Computed values

Within HSE06 on r2SCAN+rVV10 geometries, AlN, layered hexagonal, buckling suppressed by constraint, cation-site dopants Zn (16.7%) and Ti (16.7%) (pinned to the wurtzite polymorph's (0001) surface mesh, biaxial in-plane strain of +3%, cation disorder from a single Al32Zn8Ti8N48 SQS) (remark: not checked against measurements) is found to have an anion-aligned VBM shift from the wurtzite film of 0.80 eV and an anion-aligned CBM shift from the wurtzite film of -0.46 eV.